{"formula": "Y3Ge2Si", "sg": "#63", "xc": "r2SCAN meta-GGA", "shear modulus [GPa]": 63, "Young's modulus [GPa]": 153}
{"formula": "pyrochlore Tl2Mn2O7", "xc": "r2SCAN meta-GGA", "shear modulus [GPa]": 89, "Young's modulus [GPa]": 232}
{"formula": "Cs3K9B24O40Br4", "sg": "Cm", "xc": "r2SCAN meta-GGA", "shear modulus [GPa]": 36, "Young's modulus [GPa]": 90}
{"formula": "Cu(NO3)2", "sg": "#88", "xc": "r²SCAN+U", "shear modulus [GPa]": 2, "Young's modulus [GPa]": 4}